Calculated properties

| Formula | Space group | Theory | Result |
|---|---|---|---|
| Sc8Ge3SbTe4 | R-3m | r2SCAN | distance between the nearest scandium and germanium atoms 2.74 Å; distance between the nearest scandium and antimony atoms 2.85 Å; distance between the nearest scandium and tellurium atoms 2.93 Å |
| monoclinic Cs₃HoF₆ | C2/m | r2SCAN | distance between the nearest holmium and fluorine atoms 2.16 Å; distance between the nearest cesium and fluorine atoms 2.90 Å |
| MgSb | Pbca | r2SCAN+rVV10 | distance between the nearest magnesium and antimony atoms 2.88 Å |
| monoclinic Mo₂Ni₈Pd | C2/m | r2SCAN | nearest-neighbour Ni–Ni distance 2.49 Å; distance between the nearest molybdenum and nickel atoms 2.50 Å; distance between the nearest nickel and palladium atoms 2.56 Å |
| trigonal SrPdWO₆ | P312 | r2SCAN | distance between the nearest tungsten and oxygen atoms 1.92 Å; distance between the nearest palladium and oxygen atoms 2.00 Å; distance between the nearest strontium and oxygen atoms 2.53 Å |
| monoclinic Ag₂HfI₈ | C2/m | r2SCAN+rVV10 | distance between the nearest silver and iodine atoms 2.75 Å; nearest-neighbour I–I distance 2.75 Å; distance between the nearest hafnium and iodine atoms 2.85 Å |
| hexagonal ErCo₃B₂ | P6/mmm | r2SCAN | distance between the nearest cobalt and boron atoms 2.06 Å; distance between the nearest erbium and boron atoms 2.89 Å |
| trigonal Sr₃Mn₂AlO₉ | P3̄m1 | r2SCAN+U | distance between the nearest manganese and oxygen atoms 1.88 Å; distance between the nearest aluminum and oxygen atoms 1.91 Å; distance between the nearest strontium and oxygen atoms 2.68 Å |
| monoclinic Cs₄AsBr | C2/c | r2SCAN+rVV10 | distance between the nearest cesium and arsenic atoms 3.63 Å; distance between the nearest cesium and bromine atoms 3.64 Å |
| triclinic CaFe₅(O₂)(PO₄)₅ | P1̄ | r2SCAN+U | nearest-neighbour O–O distance 1.41 Å; distance between the nearest phosphorus and oxygen atoms 1.51 Å; distance between the nearest iron and oxygen atoms 1.88 Å; distance between the nearest calcium and oxygen atoms 2.31 Å |
| orthorhombic Sr₇Ge₆ | Pnma | r2SCAN | nearest-neighbour Ge–Ge distance 2.53 Å; distance between the nearest strontium and germanium atoms 3.12 Å |
| HfPdSi | P-62m | r2SCAN | distance between the nearest palladium and silicon atoms 2.49 Å; distance between the nearest hafnium and silicon atoms 2.73 Å |
| tetragonal MnNiIr₆ | P4/mmm | r2SCAN | nearest-neighbour Ir–Ir distance 2.67 Å; distance between the nearest nickel and iridium atoms 2.67 Å; distance between the nearest manganese and iridium atoms 2.69 Å |
| rhombohedral Ba₂Pd₅Au₁₂ | R3̄m | r2SCAN | distance between the nearest palladium and gold atoms 2.73 Å; nearest-neighbour Pd–Pd distance 2.73 Å; distance between the nearest barium and palladium atoms 3.29 Å |
| tetragonal La₂Pt₃AgZn₄ | P4̄m2 | r2SCAN | distance between the nearest platinum and zinc atoms 2.54 Å; distance between the nearest silver and zinc atoms 2.56 Å; distance between the nearest lanthanum and platinum atoms 3.21 Å |
| hexagonal Ca₃PdGa₃Si₂ | P6̄2m | r2SCAN | distance between the nearest gallium and silicon atoms 2.67 Å; distance between the nearest palladium and gallium atoms 2.74 Å; distance between the nearest calcium and palladium atoms 2.90 Å |
| tetragonal Co₃NiPt₄ | I4/mmm | r2SCAN | distance between the nearest cobalt and platinum atoms 2.63 Å; distance between the nearest nickel and platinum atoms 2.64 Å |
| monoclinic Tl₃CdFe₂F₉ | C2 | r2SCAN+U | distance between the nearest iron and fluorine atoms 2.01 Å; distance between the nearest cadmium and fluorine atoms 2.21 Å; distance between the nearest thallium and fluorine atoms 2.93 Å |
| rhombohedral Sc₂CrRe₃ | R3̄m | r2SCAN | nearest-neighbour Re–Re distance 2.60 Å; distance between the nearest chromium and rhenium atoms 2.63 Å; distance between the nearest scandium and chromium atoms 3.05 Å |
| orthorhombic Hf₆Co₅Pt | Cmmm | r2SCAN | distance between the nearest hafnium and cobalt atoms 2.72 Å; distance between the nearest hafnium and platinum atoms 2.80 Å |
| triclinic CsAuI₄O₁₂ | P1̄ | r2SCAN | distance between the nearest iodine and oxygen atoms 1.78 Å; distance between the nearest gold and oxygen atoms 1.99 Å; distance between the nearest cesium and oxygen atoms 3.06 Å |
| HfZnGa | Imma | r2SCAN | nearest-neighbour Zn–Zn distance 2.55 Å; distance between the nearest zinc and gallium atoms 2.58 Å; distance between the nearest hafnium and gallium atoms 3.01 Å |
| orthorhombic Ca₇TiN₆ | Ibam | r2SCAN | distance between the nearest titanium and nitrogen atoms 1.93 Å; distance between the nearest calcium and nitrogen atoms 2.38 Å |
| triclinic RbNpH₂Cl₈ | P1̄ | r2SCAN+rVV10 | distance between the nearest hydrogen and chlorine atoms 1.30 Å; distance between the nearest neptunium and chlorine atoms 2.50 Å; distance between the nearest rubidium and chlorine atoms 3.24 Å |